* gaseous GaMeCl, name: chloro(methyl)gallium: binary-encounter-Bethe (BEB) theory on G0W0 levels//ωB97X-D3(BJ) (remark: not checked against measurements) total electron-impact ionization cross section at 10 eV 0.214 Å², total electron-impact ionization cross section at 12 eV 0.615 Å², total electron-impact ionization cross section at 15 eV 1.92 Å², total electron-impact ionization cross section at 20 eV 4.37 Å², total electron-impact ionization cross section at 30 eV 7.41 Å², total electron-impact ionization cross section at 50 eV 9.68 Å²
* wurtzite gallium nitride (No. 186), Li_Ga–Mn_Ga center, charge -2, spin 2, about Cs symmetry: PBEsol on HSE06 geometries total spin-up minus spin-down population of the Ga atoms 0.16 electrons, total spin-up minus spin-down population of the Li atoms 0.00 electrons, total spin-up minus spin-down population of the Mn atoms 3.57 electrons, total spin-up minus spin-down population of the N atoms 0.27 electrons
* a-Ga-Zn-O (cation ratio Ga:Zn = 2:1), Ga atom (bonded to 4 O; 3.27 Å from the defect) at an O vacancy (charge +2; the missing O was bonded to 2 Ga and 1 Zn; nearest metals Zn at 2.4 Å, Ga at 2.5 Å, Ga at 2.8 Å, Ga at 2.9 Å and Zn at 3.3 Å): LAK on r²SCAN geometries (remark: such values missed their lab check; a learned potential made the glass) ⁷¹Ga quadrupolar coupling constant C_Q -13.7 MHz
* MgF2(110), ligand transfer F* + SiBr4 → Br* + SiFBr3, which hands Br to a top Mg atom (originally bonded to 5 F), 1.58 nm² cell: ωB97M-V//r²SCAN+rVV10 (remark: not checked against measurements; the ligand ends on another atom) ΔE_rxn from the most strongly bound state found to the separated products 1.00 eV
* B1 lead selenide, point defect Mo_i: r²SCAN+rVV10 with HSE06 band edges (remark: a lower state may be missing; a further charge may be stable; this method missed its lab check) most positive stable charge state 4 e, minimum stable charge state 1 e
* amorphous InGaZnO4 with 6.9 OH per nm², band of the symmetric Al-C stretch of CH3 bonded to Al (mixed with the rock of CH3 bonded to Al; one mode per cell) at the reacting site after the step O-H* + AlMe3 → O-AlMe2* + CH4, 1.2 nm² cell: PBEsol (remark: not checked against measurements; one small patch, and a learned potential made the glass; the product may have lower forms; rough, from few k-points) infrared intensity per cell, sum of the two in-plane polarizations 73 km/mol
* MoSi2 (molybdenum disilicide) (No. 139), added Sb atom, having taken the site of one Si, which it pushed off: r²SCAN magnetic moment on the Sb atom 0 Bohr magnetons, defect relaxation volume 28.6 Å³, nearest Sb–Mo separation 2.69 angstrom, nearest Sb–Si separation 2.74 angstrom
* Pca2₁ Hf0.5Zr0.5O2 with 12.5% La on cation sites, compensated by vacancies on 3.12% of O sites, (001) film at +2% biaxial strain, one quasi-random Hf14Zr14La4O62 cell, uniform polarization reversal with oxygen crossing the cation planes, through Pbcm: r²SCAN+rVV10 (remark: this method missed its lab check; the polar phase is strongly distorted; includes an atom's hop to another site; real films switch at far lower fields) forward intrinsic coercive field (maximum-slope estimate from the switching path) 15.9 MV/cm, backward intrinsic coercive field (maximum-slope estimate from the switching path) 31.4 MV/cm
* hydroxylated monoclinic HfO2(-111) slab carrying 2.3 terminal OH groups, 2.3 bridging OH groups and 2.3 H2O molecules per square nanometer of surface, surface Hf atom (bonded to 7 O; 2.0 Å below the adsorbate-free surface's top heavy atom) beside intact adsorbed Hf(NMe2)4, coverage 0.76 per nm²: PBEsol ΔSCF on r²SCAN+rVV10 geometries (remark: its lab check passed, but had no case like this; its calibration, in a metal, may not carry over; at best metastable, as a reacted form is lower; a bond of the surface opens; less sure for a transition metal in a compound) BE(Hf 4f7/2) relative to E_vac of the surface prior to adsorption (single-line experimental calibration) 20.71 eV
* N adatom on N-precovered (2.0 per nm²), Si-terminated NbSi2(10-12), 1.53 nm² cell: r²SCAN+rVV10//rev-vdW-DF2 (remark: the same calculation in rev-vdW-DF2 missed its lab check on clean surfaces; the surface itself rearranges; the search may have missed a lower arrangement of the layer) formation energy referenced to gas-phase NH3 and H2 -0.25 eV, shift in adsorption energy vs. the clean surface (positive if weaker) 0.02 eV
* an O vacancy with added 2 F near the interface of monoclinic HfO2(001) on amorphous SiO2, 0.6 Å into the amorphous SiO2 from interface 1: r²SCAN (remark: one site in one model; one charge is only metastable; the same calculation in HSE06 missed its lab check) (0/-1) charge transition level above the VBM of monoclinic HfO2 4.81 eV
* the reaction CH3CHCH2* → CH3CCH2* + H* on Al-terminated Ni2Al3(10-11): optB88-vdW//rev-vdW-DF2 (remark: not checked against measurements) reaction energy at infinite separation of the adsorbed species 0.42 eV
* a-In2O3 with interstitial H, 180-atom sample no. 7, Fermi level at the conduction band minimum, against ½H2: DD-PBE0 (remark: a learned potential made the glass; not checked against measurements) E_form (q = +1, most stable site) -1.25 eV
* a-Ga-Zn-O (cation ratio Ga:Zn = 1:2), Ga atom (bonded to 4 O; to 5 O without the defect; 2.30 Å from the defect) at an O vacancy (charge +2; the missing O was bonded to 1 Ga and 3 Zn; nearest metals Zn at 2.1 Å, Ga at 2.3 Å, Zn at 2.5 Å, Zn at 2.7 Å and Zn at 2.9 Å): LAK on r²SCAN geometries (remark: such values missed their lab check; a learned potential made the glass; includes a lasting rearrangement of the glass) ⁷¹Ga quadrupolar coupling constant C_Q 27.2 MHz
* Si2CN4 (silicon carbodiimide nitride) (No. 41), point defect Ba_Si: G0W0@r²SCAN + r²SCAN relaxation energies (remark: the host's gap may be too narrow; not converged with the cell's size; not checked against measurements) transition level ε(-2/-1) measured from the VBM 2.42 eV
* N2 on clean InP(110), coverage 0.68 per nm², intact: r²SCAN+rVV10 net charge of the adsorbed species by Bader partitioning -0.01 e, VL shift upon adsorption -0.11 eV